Simulation summary

At the rev-vdW-DF2 level, the reaction Rh(C2H4)2(acac)* → Rh(C2H4)(acac)* + C2H4* on Rh(111) precovered with 5.7 NH per nm² (1.57 nm² cell, acac: acetylacetonate) (remark: the barrier may be far too high, as the path may not begin at the reactant's lowest pose; DFT didn't follow the whole path) shows a Rh-C bond length in the transition state (breaking bond) of 2.79 Å, a magnitude of the TS imaginary frequency with the slab atoms held fixed of 146 cm⁻¹, a net Bader charge of the adsorbate at the transition state of -0.16 e and a ZPE correction to Ea,fwd of -0.13 eV.